{"formula": "MnPtNi2N", "sg": "P4/mmm, #123", "case": "UUD spin structure", "xc": "r2SCAN", "remark": "doubtful", "E − E(FM start) [meV per Mn atom]": 1.394}
{"formula": "TiMn2", "sg": "Fd-3m", "case": "spins up-up-down-down", "xc": "SCAN+rVV10", "remark": "doubtful: it includes the strain energy of another functional's geometry", "E − E(FM start) [meV per Mn atom]": -28.95}
{"formula": "YbMnSb2", "sg": "P4/nmm", "case": "spins up-up-down-down", "xc": "r2SCAN", "remark": "doubtful", "E − E(FM start) [meV per Mn atom]": 46.92}
{"formula": "Hf2Mn3Ir", "sg": "R-3m, #166", "case": "UUD spin structure", "xc": "r2SCAN", "remark": "doubtful: it includes the strain energy of another functional's geometry", "E − E(FM start) [meV per Mn atom]": -136.4}
{"formula": "MnNiGe", "sg": "P63/mmc, #194", "case": "90° spin spiral", "xc": "HSE06", "remark": "doubtful", "E − E(FM start) [meV per Mn atom]": 53.82}
{"formula": "MnPdP", "sg": "P-62m, #189", "case": "UUD spin structure", "xc": "HSE06", "remark": "doubtful: the result may owe much to the strain of another method's geometry", "E − E(FM start) [meV per Mn atom]": 57.60}